DFT results

alpha-F2Pb, (0 1 0) surface plane, 3.9 Å film
functional: LAK
remark: doubtful: it includes the strain energy of another functional's geometry
surface energy: 0.34 J/m²

Cd4STe3 in P-43m, cubic
functional: PBE
density: 5.359 g/cm³
mean distance to the nearest neighbour: 2.711 Å
lattice constant a: 6.446 Å
mean distance from Te to its 4 nearest neighbours: 2.850 Å
mean distance from S to its 4 nearest neighbours: 2.627 Å

zinc-blende GeSn
functional: LDA
density of states within about 0.4 eV of the Fermi level: 0.051 states/eV per atom
shear modulus (Hill average): 37.01 GPa
Young's modulus (Hill average): 90.90 GPa
elastic constant C11: 91.67 GPa
elastic constant C12: 37.71 GPa
elastic constant C44: 45.74 GPa

AgCu2Sn in Cmcm, orthorhombic
functional: PBE
remark: doubtful
density of states within about 0.2 eV of the Fermi level: 0.276 states/eV per atom

AlCu2InO4 in P2/m, monoclinic, V_Cu⁰ defect (site 1 of 2), 32-atom cell
functional: PBEsol
theoretical widest gap near the Fermi level: 1.434 eV
theoretical gap between filled and empty levels: 0.000 eV

SnGeBi4Se4Te4, neutral Se vacancy (site 1 of 4) in a sheet, 28-atom cell, from the pure elements
functional: PET-OMat-S+D3(BJ) (machine-learned potential)
formation energy: 1.62 eV

Si2TiZr in Pmn21, orthorhombic, (1 0 0) surface plane, 7.5 Å film
functional: AM05
density of states within about 0.2 eV of the Fermi level: 0.579 states/eV per atom

CNZr2 in R-3m, rhombohedral, (11-20) surface plane, 9.8 Å film
functional: LDA
density of states within about 0.2 eV of the Fermi level: 0.425 states/eV per atom

As2Ga5PSb2 in Imm2, orthorhombic
functional: PBE
elastic Debye temperature: 299.8 K

InLaPt in P-62m, hexagonal
functional: r2SCAN
formation energy: -1.11 eV per atom

AgAu3Pd2 in C2/m, monoclinic, (1 0 0) surface plane, 11.6 Å film
functional: r2SCAN+rVV10
work function: 5.22 eV

Ag3AsS4 in Pmn21, orthorhombic
functional: PBE
remark: doubtful: it includes the strain energy of another functional's geometry
formation energy: -0.07 eV per atom

C in Fd-3m, cubic, (1 1 0) surface plane, 5.1 Å film, hydrogen-capped
functional: rSCAN
ionization energy: 3.62 eV

A15 Cr3Si, Ga_Si defect, 25% Ga
functional: LDA
density of states within about 0.4 eV of the Fermi level: 0.710 states/eV per atom

Te2W in R3m, rhombohedral, 2D sheet, 1 layer
functional: PBE0@PBE
electron affinity: 3.02 eV

GeHfO6Si in P2, monoclinic
functional: PBEsol
theoretical band gap: 4.33 eV

C2CuN2S2 in P-1, triclinic
functional: PBE+D3(BJ)
remark: not the ground state
formation energy: 0.25 eV per atom

Bi2Mg2Sr in P-3m1, trigonal, (11-20) surface plane, 7.2 Å film
functional: PBEsol
mean distance to the nearest neighbour: 2.977 Å
distance between the film's outermost nuclei: 5.181 Å
shortest distance between two atoms: 2.869 Å

cubic BaO3Sn, F_O defect, 1 in 24
functional: SevenNet-0 (machine-learned potential)
substitution energy: -0.95 eV

GaIn3SSe3 in P3m1, trigonal, Si_Ga defect, 1 in 4
functional: PBE+D3(BJ)
lattice constant a: 3.934 Å
lattice constant c: 16.40 Å
mean distance from the doped site to its 4 nearest neighbours: 2.452 Å
change in volume per atom: -0.348 %

LaRu2Si2 in I4/mmm, tetragonal, Ag_Ru defect, 1 in 10
functional: PBE
substitution energy: 1.51 eV

As3In4Sb in Cm, monoclinic, H_i⁰ defect, 32-atom cell, from the pure elements
functional: PET-OMat-S (machine-learned potential)
formation energy: 0.76 eV

clausthalite (PbSe), (0 0 1) surface plane, 9.3 Å film
functional: HSE06
theoretical smallest direct gap: 1.171 eV
experiment: bulk PbSe (rocksalt, Fm-3m): smallest direct gap 0.29 eV (300 K, direct)

2H-NbS2 in P63/mmc, sheet, 1 layer
functional: SevenNet-l3i5 (machine-learned potential)
remark: doubtful: it includes the strain energy of another functional's geometry
formation energy: -1.02 eV per atom

orthorhombic PdSi, (0 0 1) surface plane, 12.1 Å film
functional: SevenNet-l3i5 (machine-learned potential)
surface energy: 1.22 J/m²

Mn2GaSi in Pmn21, (100) surface, 3.8 Å film
functional: LDA
theoretical band gap: 0.00 eV

AlN3ScY in P3m1, trigonal
functional: LDA
formation energy: -1.85 eV per atom

Al7As5P2 in R3m, rhombohedral, Mg_Al defect (site 1 of 7), 1 in 21
functional: PBEsol
remark: doubtful: it includes the strain energy of another functional's geometry
substitution energy: 0.87 eV

GaO3Y in R3c, rhombohedral
functional: PBE
volume: 11.7 Å³ per atom

BaS, (110)-cut slab, about 11 Å thick, with Sr for the outermost Ba
functional: HSE06@PBE
theoretical band gap: 2.66 eV

S7SeSn2Zr2 in Cm, monoclinic
functional: HSE06@PBE
theoretical widest gap near the Fermi level: 1.104 eV
theoretical gap between filled and empty levels: 1.104 eV

SeY in Immm, orthorhombic
functional: r2SCAN+rVV10
density of states within about 0.4 eV of the Fermi level: 0.458 states/eV per atom